Compound, Symmetry, Method, Remark, Energy of mixing from Pb4SSeTe2 and Ge4SSeTe2 in the Pmm2 structure [meV/atom]
Pb3GeSSeTe2, Pmm2, SevenNet-l3i5 (machine-learned potential), doubtful: the cell and its end members may not have kept one structure, 11.64
Pb2Ge2SSeTe2, Pmm2, SevenNet-l3i5 (machine-learned potential), doubtful: the cell and its end members may not have kept one structure, 31.97